Calculated properties

Within DFT (r2SCAN), a Ga atom (bonded to 4 O; 2.64 Å from the defect) at interstitial H (charge -1; as a hydroxyl; nearest metals Ga at 2.6 Å, Ga at 2.6 Å, In at 2.6 Å, Ga at 2.6 Å and In at 2.7 Å) in non-crystalline In–Ga–Zn oxide with [In]:[Ga]:[Zn] = 3:2:1 (remark: not checked against measurements; a learned potential made the glass; it may ionize in a larger cell; metals trap two of the electrons, and in HSE06 such forms are almost never as stable as charge +1; without the cell's charged background, about 0.2 eV higher per unit of positive charge; with the core hole its sign may differ) is found to have a ΔEB(Ga 1s, initial state) with respect to the pristine-film Ga average of 0.23 eV and a change in the atom's initial-state Ga 1s binding energy on introducing the defect of -0.05 eV.

Within r2SCAN+rVV10, the reaction O-H* + Hf(NEtMe)4 → O-Hf(NEtMe)3* + HNEtMe (first ligand exchange) on non-crystalline Ta2O5 bearing 4.7 surface OH groups per nm² (calculated in a cell of 1.27 square nanometers) (remark: one patch of a glass that a learned potential made) is found to have a ΔZPVE from isolated reactants to isolated products of 0.03 eV.

Within PBEsol on HSE06 geometries, the Mg_C–Ge_C complex in diamond (C) (q = -1, S = 1/2, approximate Cs symmetry) is found to have a total net spin on carbon atoms of 0.96 electrons, a total net spin on germanium atoms of 0.01 electrons and a total net spin on magnesium atoms of 0.02 electrons.

the reaction AlH2(dmap)* → AlH2* + dmap* on Al/Cu-terminated θ-CuAl2(101) (dmap: 1-dimethylamino-2-propoxide) was studied in r2SCAN+rVV10//rev-vdW-DF2 (remark: this method puts whole depositions too far uphill; a bond is so stretched that an adsorbate may be little more than its pieces), where its ΔE_rxn (species adsorbed separately) equals 0.67 eV.

Within r2SCAN+rVV10, a N_Se center in orthorhombic Sb2Se3 [Pnma, no. 62] (4c Wyckoff site, 3 Sb neighbors, mean distance 2.87 Å) is found to have an unpaired-spin count for q = +4 of 1, an unpaired-spin count for q = +1 of 0.0, an unpaired-spin count for q = -1 of 0.0 and an on-site magnetic moment of N in the +4 charge state, integrated over the PAW sphere of 0.38 μB.

Within PBEsol on HSE06 geometries, the v_N–In_Ga complex in wurtzite GaN (charge +2, spin 1/2, about Cs symmetry, nucleus: Ga with 4 N at 1.94 to 1.95 Å, 3.29 Å from the atom with the most spin, mean of 2 alike) (remark: rough, as it's sensitive to the k-mesh; the isotropic part lacks core polarization) is found to have a ⁶⁹Ga isotropic hyperfine coupling of 22.4 MHz and a Ga-69 dipolar hyperfine constant A_dip (A∥ = A_iso + 2A_dip) of 1.87 MHz.

Within DD-PBE0 on HSE06 geometries, an Os_Ti center in tetragonal SrTiO3 (charge +1, spin 3/2, about C1 symmetry, nucleus: O with 1 Os at 1.95 Å, 1 Ti at 2.00 Å and 2 Sr at 2.69 to 2.78 Å, 1.95 Å from the atom with the most spin) (remark: some of the distortion may be the host's own) is found to have a Fermi contact hyperfine coupling a_iso of ¹⁷O of -1.45 MHz, a uniaxial hyperfine constant b of the oxygen-17 nucleus (A∥ = a + 2b) of 3.57 MHz, an electric quadrupole interaction constant eQV_zz/h of O-17 of -3.87 MHz and a spin density integrated over the atom's Voronoi cell of 0.139 electrons.

AlI on η2-CuAl(001), Al/Cu termination, axes chosen so that b < c < a was studied in detailed balance with unit sticking on rev-vdW-DF2 (remark: this method missed its lab check on binding energies), where its desorption rate constant at 200 °C, log10(k/s⁻¹) equals -5.6, its desorption rate constant at 300 °C, log10(k/s⁻¹) equals -1.9 and its desorption rate constant at 400 °C, log10(k/s⁻¹) equals 0.7.

Within PBEsol ΔSCF on r2SCAN+rVV10 geometries, a C atom (in C9H17N2Zr; bonded to 3 H and N; one of 4 alike) of the adsorbed product of the step Si-H* + ZrCp(NMe2)3 → Si-Zr(C5H5)(NMe2)2* + HNMe2 on Si0.5Ge0.5(100)-(2×1) slab whose dimer atoms each carry one H (coverage 0.82 × 10¹⁴ cm⁻²) (remark: its lab check passed, but had no case like this; one random arrangement of the alloy; the product may have lower forms) is found to have a C 1s core ionization energy (relative to the vacuum level of the surface with no adsorbate, calibrated using one experimental peak) of 290.40 eV.

Within DD-r2SCAN, an Ir_Zn center in wurtzite ZnO [P63mc, no. 186] (spin state with total moment 0 μB for defect charge +3 and 1 μB for defect charge +2) (remark: such values missed their lab check) is found to have a lattice relaxation energy in charge state +3, starting from the relaxed structure of charge state +2 of 1.11 eV, a mean number of phonons emitted (Huang–Rhys factor) on relaxing in charge state +3 from the charge +2 geometry of 36, an effective vibrational energy ħΩ of the charge +3 state along the +3/+2 configuration coordinate of 27 meV, a lattice relaxation energy in charge state +2, starting from the relaxed structure of charge state +3 of 1.26 eV, a mean number of phonons emitted (Huang–Rhys factor) on relaxing in charge state +2 from the charge +3 geometry of 39 and an effective vibrational energy ħΩ of the charge +2 state along the +3/+2 configuration coordinate of 29 meV.

interstitial O near the Al2O3/Si(001) interface (0.6 Å into the Si from interface 2, the lower (001) face of Si against Al2O3, bonded to 2 Si at charge 0, bonded to 2 Al at charge -2) was studied in HISS (remark: one site in one model; shallow levels aren't counted), where its stable charge state throughout the Si band gap equals 0.00 e.

non-polar orthorhombic (Pbcn) Hf0.5Zr0.5O2 with Sc on 12.5% of the cation sites and W on 6.25% of the cation sites (stress-free, one quasi-random Hf13Zr13Sc4W2O64 cell) was studied in DFT-PBEsol (remark: not checked against measurements), where its energy above the polar orthorhombic phase (Pca2_1) equals 47.5 meV per formula unit.

the fcc Rh Σ11 (113)[1-10] symmetric tilt GB with Mo at the boundary (substitutional at Rh site, 1.19 solute atoms/nm²) was studied in r2SCAN + Landauer transport (remark: this method missed its lab check on pure metals' clean boundaries; the solute hardly binds there; the solute's site lies off the boundary plane; may not be converged), where its impurity-induced excess boundary resistance (resistance × area) equals 0.040 fΩ m², its RA product equals 0.234 fΩ m², its mean electron reflection probability equals 35.6 % and its Landauer conductance per unit cross-sectional area equals 1.521 ×10¹⁵ S/m².

Within hybrid DFT (HSE06), a Tc_Al center in corundum (Al2O3) (spin state with total moment 2 μB for defect charge 0 and 1 μB for defect charge -1) is found to have a mass-weighted displacement ΔQ between charge states 0 and -1 of 1.00 amu^½ Å and a maximum ionic displacement between the 0 and -1 charge states of 0.08 Å.

the surface reaction Ni(CH2CHCH2)2(ads) → Ni(CH2CHCH2)(CH2CHCH)(ads) + H(ads) on NiAl(110) (Al/Ni termination, Al precoverage 12.8 nm⁻²) (0.94 nm² of surface per periodic cell) was studied in rev-vdW-DF2 (remark: this method missed its lab check on clean surfaces' barriers; the surface itself rearranges), where its activation energy from the adsorbed reactant equals 0.97 eV and its ETS − E(gas-phase reactant) equals -1.02 eV.

Interstitial O at the C core of the 90° Shockley partial in SiC [F-43m] (Burgers vector 1/6⟨112⟩, line along ⟨110⟩, glide plane (111), core structure: glide set, with the double-period reconstruction, one defect per 12.3 Å of line) was studied in HSE06 on r2SCAN geometries (remark: the same calculation in r2SCAN missed its lab check in Si; the core shifts or is rebuilt, so it depends on the defects' spacing), where its binding energy to the dislocation (positive = attractive) for a mid-gap Fermi level, charge state +2 at the core and 0 in the bulk equals 4.62 eV.

Ag_i migration in zinc-blende ZnS (path: the lowest for long-range travel, charge +1) was studied in DFT-PBEsol (remark: a rival form or path lies close; an unconfirmed saddle; not checked against measurements), where its ΔVm (> 0 if the migration barrier rises under compression) equals 3.8 Å3, its dE_m/dε for in-plane biaxial strain, (001) plane (ε > 0 in tension) equals -15 meV/%, its min. dE_m/dε over orientations (uniaxial stress ∥ [110], tensile ε > 0) equals -21 meV/% and its largest (most positive) strain coefficient of the migration energy among orientations, under uniaxial tension along [110] equals 5 meV/%.

Within DFT (r2SCAN), Sb on Al's site in Ti2AlN [P63/mmc] (remark: not checked against measurements) is found to have a defect formation energy of dissolved Sb, chemical potentials fixed by bulk Sb and bulk Al of 0.08 eV.

Within DFT (r2SCAN), the complex of an interstitial C atom and a substitutional P_Ru defect in Ru [P63/mmc, no. 194] (96-site cell, d_pair = 3.48 Å, 3 host neighbors in common, CN(C–Ru) = 6) is found to have an excess relaxation volume of the pair over the two separated defects combined of 0.1 Å3, a maximum host-atom displacement of 0.14 Å, a partial charge on carbon from Bader analysis of -0.84 e, a nearest C–Ru separation of 1.99 Å, a partial charge on phosphorus from Bader analysis of -0.33 e and a nearest P–Ru separation of 2.54 Å.

Al on Y's site next to F on O's site in cubic Y2O3 [Ia-3] (in its lowest form at each charge) was studied in hybrid DFT (HSE06) (remark: not checked against measurements), where its defect relaxation volume in charge state +1 at EF = E_VBM equals -12.7 Å3, its defect relaxation volume in charge state +1 at EF = E_CBM equals -8.1 Å3, its (dE_f/dε_∥)_min over orientations, (001) biaxial strain, tension positive, q = +1, EF = E_VBM equals 101 meV/%, its largest (most positive) strain derivative of the formation energy among defect orientations, (001) biaxial tension, charge state +1, Fermi level at the valence band maximum equals 131 meV/%, its strain derivative of the defect formation energy for uniaxial stress along [110] (tensile strain positive), charge state +1, EF at the VBM, minimum over defect orientations equals 20 meV/% and its max ∂E_form/∂ε for [110] uniaxial stress, tension positive, maximum taken over orientations, charge state q = +1, εF = VBM equals 61 meV/%.

one excess Ag atom in amorphous Si-rich silicon nitride (SiN) hydrogenated to 13 at.% H (q = +2, midgap Fermi level, mean over the most stable site in each supercell) was studied in r2SCAN+rVV10 on r2SCAN geometries (remark: not checked against measurements; the glass is a bond-switching model; charge or spin leaves the guest in some cells), where its solution energy with respect to elemental bulk Ag equals 3.43 eV and its solution energy relative to a free Ag atom equals 0.26 eV.

Within rev-vdW-DF2, an ordered monolayer of the carboxylic acid C9H18O2 (R-COOH → RCOO* + ½ H2, R = octyl) on bare θ-TaN(0001), ending in Ta (3.84 molecules per nm², 2 per cell) (remark: this kind of calculation missed its lab check; such tilts were far too large; a carboxylate has bent over, and binds through its carbon too) is found to have a mean tilt angle θ of the tails relative to the surface normal of 46.5 deg.

Ta on Al's site in MgAl2O4 spinel [Fd-3m] was studied in DFT (r2SCAN), where its net atomic charge of Ta from Bader analysis, defect charge state +2 equals 3.04 e, its net atomic charge of Ta from Bader analysis, defect charge state +1 equals 2.56 e, its net atomic charge of Ta from Bader analysis, defect charge state 0 equals 2.03 e and its net atomic charge of Ta from Bader analysis, defect charge state -1 equals 1.47 e.

An O atom (bonded to 1 Ga and 2 Zn; 2.74 Å from the defect) at an O vacancy holding one H (charge +1; as H on metal; the missing O was bonded to 2 Ga and 1 Zn; nearest metals Ga at 1.5 Å, Ga at 2.1 Å, Zn at 2.3 Å, Ga at 3.3 Å and Ga at 3.4 Å) in gallium zinc oxide (amorphous, 1 Ga per 1 Zn) was studied in LAK on r2SCAN geometries (remark: such values missed their lab check; a learned potential made the glass), where its ¹⁷O C_Q equals -2.61 MHz.